First-principles data

Crystal	Symmetry	Method	V/N [Å^3/atom]
ordered Hf$_{0.75}$Ti$_{0.25}$P	No. 156	r²SCAN	17.4